Computed values

1. Mn3Ga (0001) in P6_3/mmc, 4.0 Å thick layer: DFT (LDA) magnetization M 0.16 μ_B/atom
2. Ca2HfRuO6 in I4/m: DFT-PBEsol magnetization M 0.20 μ_B/atom
3. L12 AlFe3 in Pm-3m: DFT-PBE magnetization M 1.69 μ_B/atom [lab value: AlFe3 (Fm-3m): saturation moment per atom = 1.3 μB]
4. L12 Ni3Fe in Pm-3m, (111) surface, 8.2 Å film: vdW-DF-cx magnetization M 1.21 μ_B/atom
5. MnPd4Zn (010) in P2_1/m, 8.3 Å thick layer: DFT-PBE (remark: not the ground state) magnetization M 0.80 μ_B/atom
6. BaMn2P2, (101) film, about 11 Å thick, with As for the outermost P: DFT-r2SCAN magnetization M 0.95 μ_B/atom
7. α-TiCl3 in R-3, sheet, 1 layer: r2SCAN+rVV10 magnetization M 0.25 μ_B/atom
8. Fe2PtPd (110) in Pmmm, 6.5 Å thick layer: revPBE magnetization M 1.71 μ_B/atom
9. CrSn2 in P6222, (0001) surface, 12.4 Å film: DFT-PBE magnetization M 1.03 μ_B/atom
10. corundum-type V2O3 in R-3c, (0001) surface, 4.8 Å film: WC magnetization M 0.80 μ_B/atom
11. Fe3Pt, (111) slab, with a thickness of about 9 Å: DFT-PBEsol magnetization M 2.20 μ_B/atom
12. Fe2CoNi (110) in Pmmm, 6.2 Å thick layer: DFT-PBE magnetization M 1.99 μ_B/atom
13. Mn2P2As3Cl3 in P31m: DFT-PBE magnetization M 0.86 μ_B/atom
14. CaCo2As2 in I4/mmm, (100) surface, 6.0 Å film: WC magnetization M 0.00 μ_B/atom
15. Cr in Im-3m, (001) surface, 9.8 Å film: DFT-r2SCAN (remark: doubtful) magnetization M 0.58 μ_B/atom
16. MnNi2Pd3Ge3 in Amm2: AM05 magnetization M 0.43 μ_B/atom
17. ZnCdNi4O8 in F-43m: DFT-PBEsol magnetization M 0.28 μ_B/atom
18. CrAu4 (110) in I4/m, 13.8 Å thick layer: RPBE magnetization M 0.84 μ_B/atom
19. fcc Ni: WC magnetization M 0.63 μ_B/atom [lab value: saturation moment per atom = 0.62 μB (ground state)]
20. Fe3NiP2 (100) in Pmn2_1, 7.0 Å thick layer: DFT-r2SCAN magnetization M 1.10 μ_B/atom
21. bcc Fe (001), 7.2 Å thick layer: DFT-PBEsol magnetization M 2.63 μ_B/atom
22. CoNi4 (001) in C2/m, 5.2 Å thick layer: DFT-r2SCAN magnetization M 0.97 μ_B/atom
23. FeAl, (110) film, about 8 Å thick, with Sn for the outermost Al: DFT-PBE magnetization M 1.04 μ_B/atom
24. EuMnCoAs2 in I-4m2: DFT-r2SCAN magnetization M 2.18 μ_B/atom
25. MnSe, (001) slab, ≈8 Å thick, Mn → Ni substitution at the outermost Mn sites: DFT-PBEsol magnetization M 0.61 μ_B/atom
26. tolbachite (CuCl2) in C2/m, two-dimensional structure, 2L: PBE+D4 magnetization M 0.33 μ_B/atom
27. CoCu (11-20) in P-6m2, 3.7 Å thick layer: DFT-PBEsol magnetization M 0.89 μ_B/atom
28. Mn9AgIr2N3 in P-3m1: DFT-r2SCAN magnetization M 2.14 μ_B/atom
29. FeCoNi in I4mm, (100) surface, 3.7 Å film: DFT-PBEsol magnetization M 1.81 μ_B/atom
30. SrNiO2 in Cmcm: DFT (LDA) magnetization M 0.10 μ_B/atom
31. FePtNi2 (110) in Pmmm, 8.5 Å thick layer: DFT-PBE magnetization M 1.16 μ_B/atom
32. Mn2NiPtCl8, two-dimensional structure: revPBE (remark: not the ground state) magnetization M 1.00 μ_B/atom